Calculations on the reaction Te-O + NH3 → Te-NH2 + H-O of one molecule with one Te-O bond in TeO2 in the amorphous state (at one 1.84 Å bond picked for a low transition state, with the attacked Te bonded to 4 O, and the leaving O to 1 Te, in the product) with r²SCAN+rVV10 (remark: a learned potential made the glass; the attacked bond doesn't fully break) yield a Te(attacked)–O(leaving) distance of 2.02 Å, a distance between the attacked Te and the N of the molecule of 2.09 Å, a separation of the migrating hydrogen from the molecule-derived nitrogen of 2.19 Å and a d(O_leaving–H_transferred) of 0.97 Å.